Computed values

V_O defect in the vicinity of the polar-face 4H-SiC/nitrided SiO₂ interface, depth 1.5 Å in a-SiO₂ from interface 2, C-face 4H-SiC(0001̄)/nitrided SiO₂, site bound to 2 Si; DFT-HSE06 (remark: one site in one model; a metastable level; this method missed its lab check; includes rebonding); vertical transition level for charge +2 to +1 above the VBM of 4H-SiC: 2.65 eV; Franck-Condon relaxation energy in charge state +1 after the vertical transition from +2: 1.88 eV; mass-weighted atomic displacement on charge capture or emission, ΔQ (+2/+1): 8.3 amu^½ Å